Calculated properties

intermetallic Co4Pd5PtNi2 (P1), ordered P1 structure with 35% unlike-atom pairs; PET-OMat-S (machine-learned potential); total energy minus that of the P1 configuration in which 40% of pairs are unlike 0.037 meV/atom
intermetallic RuCo3NiAg3 (P1), ordered P1 structure with 47% unlike-atom pairs; HSE06 hybrid DFT (remark: doubtful: it includes the strain energy of another functional's geometry); total energy minus that of the P1 configuration in which 40% of pairs are unlike -12.13 meV/atom